First-principles data

Task: estimate the transition-state theory on r2SCAN+rVV10 result for the reaction Ru(chd)(CO)3 → C9H7O3Ru* + H* (by C-H scission, on the surface's metal atoms; Ru(chd)(CO)3 = tricarbonyl(1,3-cyclohexadiene)ruthenium) at a full inhibitor layer of acetylacetone (enol) (bound by Hacac → C5H7O2* + ½ H2; 3.4 per nm²), less one molecule per cell, on bare TiN(100) (1.78 nm² cell, gas at 10 Pa) (remark: not checked against measurements; from a constrained structure, not a true saddle; its electronic state is in doubt; with estimated vibrations).
Answer: activation energy for reaction out of the adsorbed state from the Arrhenius equation at 250 °C 1.76 eV, log10 of the attempt frequency for reaction from the adsorbed state in s⁻¹ at 250 °C 12.3 and log10[k(250 °C)/s⁻¹] for the adsorbed precursor state reacting -4.6